First-principles data

An In atom (with a share of the trapped electrons; neighbours O at 2.12, 2.27 and 2.35 Å; nearest metal Zn at 3.06 Å; 4.08 Å from the defect) at interstitial H (charge -1; as a hydroxyl; nearest metals Ga at 2.4 Å, Zn at 2.8 Å, In at 2.9 Å, Ga at 3.0 Å and Ga at 3.2 Å) in low-density non-crystalline InGaZnO$_4$ (mass density 5.24 g/cm³) was studied in HSE06 on r²SCAN geometries (remark: such values missed their lab check, which had only other elements; a learned potential made the glass; it may ionize in a larger cell; metals trap two of the electrons, and in HSE06 such forms are almost never as stable as charge +1; includes a lasting rearrangement of the glass), where its quadrupole coupling C_Q of ¹¹⁵In equals -336 MHz and its field-gradient asymmetry η equals 0.60.
hydroxylated monoclinic ZrO$_2$($\bar{1}$11) (4.5 bridging OH per nm²) with adsorbed NH$_2$ (molecular adsorbate, areal density 0.75 nm⁻²) was studied in r²SCAN+rVV10, where its shortest bond from adsorbate N to surface Zr equals 2.35 Å, its shortest hydrogen bond (N-H···O, from the adsorbate's H to the acceptor) equals 2.13 Å and its largest change in N-H bond length on adsorption equals -0.007 Å.
The reaction SnH4(g) + H* → SnH3* + H2(g) (exchange with a surface group; the two bonds swap partners) at a surface Si atom that is rebonded to a step on hydrogen-terminated Si(001)-2×1 surface with SB steps in the rebonded configuration (A = 4.73 nm² per surface cell) was studied in transition-state theory on HSE06-D3(BJ)//r²SCAN+rVV10 with a ωB97M-V cluster correction (remark: not checked against measurements; a lower path may exist), where its log10 of the rate constant of crossing the barrier in s⁻¹ (from the adsorbed state, 800 °C) equals 0.6.
Within transition-state theory with Eckart tunneling on ωB97M-V//ωB97X-D3(BJ) (ωB97X-V for some structures), the gas-phase reaction MoOF4 + Si(CH3)(OSiH3)3 → MoO(CH3)F3 + SiF(OSiH3)3 (second reactant: a molecular model of a methyl; surface modeled: a low-k organosilicate) (remark: not checked against measurements; another of the model's groups binds in the highest saddle, which may lie too low) is found to have a log10 of the rate constant in cm³ molecule⁻¹ s⁻¹ (100 °C, high-pressure limit) of -37.3, a log10 of the rate constant in cm³ molecule⁻¹ s⁻¹ (200 °C, high-pressure limit) of -32.8, a log10 of the rate constant in cm³ molecule⁻¹ s⁻¹ (300 °C, high-pressure limit) of -29.8 and a log10 of the rate constant in cm³ molecule⁻¹ s⁻¹ (400 °C, high-pressure limit) of -27.6.
the [1$\bar{1}$0] symmetric tilt grain boundary with (113) boundary plane in C11b WSi$_2$ was studied in RPBE (remark: not checked against measurements), where its work of separation equals 2.84 J/m².
the reaction Rh(Me-amd)(CO)2(g) → Rh(s) + CH3NC(CH3)NCH2(g) + 2 CO(g) + 1/2 H2(g) (Me-amd: N,N'-dimethylacetamidinate) was studied in rev-vdW-DF2 (remark: this method missed its lab check, putting depositions too far uphill), where its electronic reaction energy equals 2.49 eV, its reaction free energy with each gas at 1 bar (200 °C) equals 0.56 eV, its reaction free energy with each gas at 1 bar (300 °C) equals 0.22 eV and its reaction free energy with each gas at 1 bar (400 °C) equals -0.12 eV.
Within GGA-PBEsol, the step running along the [$\bar{1}$2$\bar{1}$0] direction on the (10$\bar{1}$0) facet of ruthenium (Ru) [P6$_3$/mmc, No. 194] ((20$\bar{2}$1) vicinal slab, no reconstruction, step height 1 layer, terrace width 8.5 Å, short first interlayer spacing on the terrace, second-lowest-energy step-edge termination (PBEsol), minimum coordination number 6 at Ru, evaluated at the Ru site of coordination number 8 within 3.15 Å) is found to have an outward displacement from the bulk site (normal to the vicinal surface) of -0.11 Å, a mean change in its bond lengths from the bulk of -1.3 % and a centre of its occupied d states (relative to the Fermi level) of -2.63 eV.
The reaction O-GaEt2* → O-GaHEt* + CH2=CH2 (β-hydride elimination; following O-H* + GaEt3 → O-GaEt2* + C2H6; the grafted Ga is bonded to one O and one OH of the surface) on α-cristobalite SiO$_2$(101) terminated by 4.9 non-geminal single silanol groups per nm² (A = 1.63 nm² per surface cell) was studied in ωB97M-V//r²SCAN+rVV10 (remark: not checked against measurements), where its reaction energy (to the separated products) equals 1.79 eV, its reaction energy (to the separated products, at the best site found) equals 1.38 eV, its reaction energy (to the adsorbed products, before desorption) equals 1.34 eV and its desorption energy of the gaseous product equals 0.45 eV.
Within r²SCAN+rVV10, cation-deficient rocksalt Zn$_{0.67}$Mg$_{0.33}$O with 12.5% Ga and 6.25% compensating vacancies on the cation sublattice (fully relaxed Zn$_{23}$Mg$_{16}$Ga$_6$O$_{48}$ supercell, one special quasi-random structure) is found to have an effective coordination number of Zn of 5.7, a mean bond length of Zn of 2.107 Å, an effective coordination number of Mg of 5.9, a mean bond length of Mg of 2.095 Å, an effective coordination number of Ga of 5.4 and a mean bond length of Ga of 1.983 Å.
Within r²SCAN + spin-orbit coupling + Boltzmann transport with a constant mean free path, MnP-type rhodium monoarsenide (relaxed using the r2SCAN functional, b the shortest axis and c the longest) (remark: not checked against measurements) is found to have a transverse orbital magnetoresistance Δρ/ρ (averaged over three axes, with field times mean free path at 100 T nm) of 2.1 %, a transverse orbital magnetoresistance Δρ/ρ (averaged over three axes, with field times mean free path at 1000 T nm) of 53 %, a longitudinal orbital magnetoresistance Δρ/ρ (averaged over three axes, with field times mean free path at 100 T nm) of 0.69 % and a longitudinal orbital magnetoresistance Δρ/ρ (averaged over three axes, with field times mean free path at 1000 T nm) of 16 %.
Within rev-vdW-DF2, Magnéli phase Ti$_5$O$_9$ (remark: not checked against measurements; its phonons are doubtful; open d shells are described poorly without a U) is found to have a harmonic free energy of formation at 200 °C (from solid Ti and O2 gas at 1 bar) of -2.876 eV/atom, a harmonic free energy of formation at 300 °C (from solid Ti and O2 gas at 1 bar) of -2.817 eV/atom and a harmonic free energy of formation at 400 °C (from solid Ti and O2 gas at 1 bar) of -2.759 eV/atom.
the Σ13 (431)[-111] symmetric tilt grain boundary in bcc Mo was studied in PBEsol + Landauer transport (remark: the same calculation in r2SCAN missed its lab check), where its specific resistance equals 0.766 fΩ m², its mean electron reflection probability equals 48.4 % and its Landauer conductance per area equals 0.6316 ×10¹⁵ S/m².
Within transition-state theory with Eckart tunneling on ωB97M-V//ωB97X-D3(BJ), the MoO$_2$F + HF abstraction channel of the gas-phase H + MoO$_2$F$_2$ reaction (remark: not checked against measurements) is found to have a log10 of the reaction probability per collision (100 °C, high-pressure limit) of -10.2, a log10 of the reaction probability per collision (200 °C, high-pressure limit) of -8.5, a log10 of the reaction probability per collision (300 °C, high-pressure limit) of -7.4 and a log10 of the reaction probability per collision (400 °C, high-pressure limit) of -6.6.
an isolated neutral W–Tl atom pair (lowest state identified, spin-unrestricted SCF) was studied in scalar-relativistic r²SCAN, where its expectation value of S² (0.45 Å apart) equals 0.75, its expectation value of S² (0.5 Å apart) equals 0.75, its expectation value of S² (0.6 Å apart) equals 0.76, its expectation value of S² (0.7 Å apart) equals 0.78, its expectation value of S² (0.8 Å apart) equals 0.79 and its expectation value of S² (0.9 Å apart) equals 0.83.
Within r²SCAN, the H$_{\mathrm{i}}$–O$_{\mathrm{i}}$ pair in β-gallium oxide [C2/m, No. 12] (charge state -1) is found to have a Bader charge of Ga (mean over 2 atoms 2.7 Å from the defect's centre) of 1.99 e, a Bader charge of O (one atom 2.8 Å from the defect's centre) of -1.30 e, a Bader charge of O (one atom 2.9 Å from the defect's centre) of -1.30 e, a Bader charge of O (one atom 3.3 Å from the defect's centre) of -1.31 e and a Bader charge of O (mean over 2 atoms 4.4 Å from the defect's centre) of -1.30 e.
Within LAK on r²SCAN geometries, an In atom (bonded to 5 O; 3.37 Å from the defect) at an O vacancy holding one H (charge -1; as H on metal; the missing O was bonded to 3 In and 1 Ga; nearest metals In at 1.6 Å, In at 1.7 Å, In at 2.5 Å, In at 3.3 Å and In at 3.4 Å) in amorphous InGaZnO_x (In/Ga/Zn molar ratio 4/1/1) (remark: such values missed their lab check, which had only other elements; a learned potential made the glass; it may ionize in a larger cell; metals trap two of the electrons, and in HSE06 such forms are almost never as stable as charge +1) is found to have a quadrupole coupling C_Q of ¹¹⁵In of 173 MHz.
the decomposition of adsorbed SiBr$_2$I$_2$ to adsorbed SiBrI$_2$ and adsorbed Br on the silicon-terminated (10$\bar{1}$1) face of hexagonal MoSi$_2$ was studied in harmonic transition-state theory on optB88-vdW//rev-vdW-DF2 (remark: the same calculation in rev-vdW-DF2 missed its lab check on barriers; the surface itself rearranges), where its log10 of the forward rate constant in s⁻¹ (200 °C) equals 8.2, its log10 of the forward rate constant in s⁻¹ (300 °C) equals 9.0, its log10 of the forward rate constant in s⁻¹ (400 °C) equals 9.6, its log10 of the backward rate constant in s⁻¹ (300 °C, per site at unit coverages) equals -1.9 and its log10 of the reaction probability per collision from the gas (300 °C) equals -2.0.
Within non-spin-polarized r²SCAN+rVV10//rev-vdW-DF2, the reaction Ti(N(CH3)2)Cl2* → Ti(N(CH3)2)Cl* + Cl* on TiN(100) (remark: the same calculation in rev-vdW-DF2 missed its lab check; these minima needn't be the lowest) is found to have a forward barrier from the local minimum just before the transition state of 0.858 eV and a reverse barrier from the local minimum just after the transition state of 0.287 eV.
Within transition-state theory on optB88-vdW//r²SCAN+rVV10, the reaction Mo(cht)(CO)3 → Mo(cht)(CO)2* + CO (Mo(cht)(CO)3 = tricarbonyl(cycloheptatriene)molybdenum) at a full inhibitor layer of bis(dimethylamino)dimethylsilane (bound by SiMe2(NMe2)2 + H* → SiC4H12N* + C2H7N; 1.8 per nm²) on amorphous Al2O3 with 7.2 OH per nm² (1.11 nm² cell, gas at 10 Pa) (remark: not checked against measurements; from a constrained structure, not a true saddle; one patch of a glass that a learned potential made; the constraint may raise the top; the slab has a lower form; with estimated vibrations) is found to have a log10 of the net rate per site in s⁻¹, ignoring competing reactions (150 °C) of -22.1, a log10 of the net rate per site in s⁻¹, ignoring competing reactions (250 °C) of -18.3 and a log10 of the net rate per site in s⁻¹, ignoring competing reactions (350 °C) of -15.7.
Mg migration by the vacancy mechanism in Al3Sc [Pm-3m] (on Al's site, paired with a vacancy of Al) was studied in PBEsol on r²SCAN geometries (remark: not checked against measurements; activation energies built on it missed their lab check), where its migration barrier (in all three dimensions) equals 0.98 eV and its top of the highest hop in which the guest moves (above the lowest guest-vacancy pair) equals 0.67 eV.
divanadium carbide (V$_2$C) [Pbcn, No. 60] (DFT-r2SCAN optimised structure, a$_0$ < c$_0$ < b$_0$) was studied in LAK + Boltzmann transport with a constant relaxation time (remark: the same calculation in r2SCAN missed its lab check on Hall coefficients for a constant mean free path), where its ordinary weak-field Hall coefficient at 295 K (negative if electron-like) (field along a) equals 7.94 ×10⁻¹⁰ m³/C, its ordinary weak-field Hall coefficient at 295 K (negative if electron-like) (field along b) equals 0.427 ×10⁻¹⁰ m³/C, its ordinary weak-field Hall coefficient at 295 K (negative if electron-like) (field along c) equals 4.44 ×10⁻¹⁰ m³/C and its ordinary weak-field Hall coefficient at 295 K (negative if electron-like) (averaged over directions) equals 4.27 ×10⁻¹⁰ m³/C.
An In atom (bonded to 5 O and 1 H; to 6 O without the defect; 1.84 Å from the defect) at an O vacancy holding two H (charge 0; as two H on metals; the missing O was bonded to 2 In and 2 Zn; nearest metals Zn at 1.9 Å, Zn at 2.3 Å, In at 2.4 Å, In at 2.6 Å and Zn at 2.7 Å) in amorphous oxide of In and Zn in the atomic ratio 1:3 was studied in LAK on r²SCAN geometries (remark: such values missed their lab check, which had only other elements; a learned potential made the glass; includes a lasting rearrangement of the glass), where its quadrupole coupling C_Q of ¹¹⁵In equals 128 MHz.
Within HSE, interstitial O$_2$ in an amorphous In–Ga–Zn oxide with atomic ratio In:Ga:Zn = 1:2:1 (site by a void, relaxed structure for q = 0: triplet O$_2$, zero metal coordination on each O) (remark: a learned potential made the glass; not checked against measurements, and a related check on crystals missed; one site in one model) is found to have an effective correlation energy U of 0.39 eV.
an isolated neutral Ni–Lu atom pair (lowest of the calculated electronic states) was studied in scalar-relativistic r²SCAN, where its energy of the next electron configuration found above the lowest (1.8 Å apart) equals 0.79 eV.
Within rev-vdW-DF2, the band of the Si-N stretch of NH2 bonded to Si (mixed with the motion of the slab's own bonds; one mode per cell) at the reacting site before the step N-H* + SiMe3Cl → N-SiMe2Cl* + CH4 on β-Si3N4(0001) with 6.0 NH2 and 6.0 NH per nm² (1.5 nm² cell) is found to have a mean length of the stretching bonds of 1.741 Å.
Ag at the coincidence interface of Ru(0001) with β-Si$_3$N$_4$(0001) (area per solute 1.58 nm², supercell with 25:3 surface cells, rotation angle 30°, in-plane strains in Si$_3$N$_4$ of 2.6% and 2.6%) was studied in GGA-PBEsol (remark: the same calculation in r2SCAN missed its lab check; an idealized interface, with no sites tried inside the Si3N4; includes a transfer of charge that parted faces wouldn't have), where its Rice-Wang change in the work of separation per solute atom (negative if embrittling) (solute on the Si3N4 fracture surface) equals 0.27 eV.
polar o-phase (Pca21) Hf$_{0.5}$Zr$_{0.5}$O$_2$(001) with VN(110) top and bottom contacts shorted together (8 cation planes thick, ordered alloy, rock-salt VN strained to fit the film, single domain, polarization counted from cubic fluorite) was studied in spin-polarized r²SCAN+rVV10 on geometries relaxed without spin (remark: the same calculation in r2SCAN+rVV10 missed its lab check; the electrode is strained by up to 6.4%; an electrode reconstructed; an interface reacted; includes any change in the interface's bonding), where its change in the electron barrier on polarization switching (pointing away from the electrode minus toward it) equals 0.34 eV.
A Ga atom (neighbours O at 1.81, 1.82 and 1.84 Å; H at 1.72 Å; nearest metal Zn at 2.94 Å; 1.72 Å from the defect) at an O vacancy holding one H (charge +1; as H on metal; the missing O was bonded to 1 In and 2 Ga; nearest metals Ga at 1.9 Å, Ga at 1.9 Å, In at 2.7 Å, Zn at 3.4 Å and In at 3.5 Å) in amorphous In-Ga-Zn oxide (In:Ga:Zn = 1:3:2) was studied in LAK ΔSCF on r²SCAN geometries (remark: not checked against measurements; a learned potential made the glass; without the cell's charged background, about 0.2 eV higher per unit of positive charge), where its core-level Ga 2p binding-energy shift (relative to its element's mean in the defect-free film) equals 0.49 eV.
Within r²SCAN+rVV10, wurtzite AlN containing 6.25 at.% boron relative to total cations (fully relaxed Al$_{45}$B$_3$N$_{48}$ supercell, one special quasi-random structure) is found to have a longitudinal sound speed along c at open circuit of 11.29 km/s.
The reaction O-H* + Ru(PhEt)(Et-chd) → O-Ru(Et-chd)(PhEt·H)* (Ru(PhEt)(Et-chd) = (1-ethyl-1,4-cyclohexadiene)(ethylbenzene)ruthenium) on amorphous TiO2 with 4.1 OH per nm² (1.46 nm² cell) was studied in HSE06-D3(BJ)//r²SCAN+rVV10 (remark: not checked against measurements; one patch of a glass that a learned potential made), where its reaction energy (from the separated reactants to the adsorbed products) equals -1.31 eV.
Within rev-vdW-DF2//PBE0-D3(BJ), the gas-phase reaction HCOOH → HCO + OH (remark: not checked against measurements) is found to have a reaction enthalpy at 298 K of 466.2 kJ/mol.
Si at the Mo/TiN coincidence phase boundary, (110) plane of Mo against the Ti-terminated (111) plane of TiN (area per solute 0.98 nm², supercell with 14:13 surface cells, rotation angle 0.8°, in-plane strains in TiN of 0.2% and -2.7%) was studied in r²SCAN (remark: this method missed its lab check; an idealized interface, with no sites tried inside the TiN), where its Rice-Wang change in the work of separation per solute atom (negative if embrittling) (solute on the Mo fracture surface) equals -0.72 eV and its change in the work of separation per area (solute on the Mo fracture surface) equals -0.12 J/m².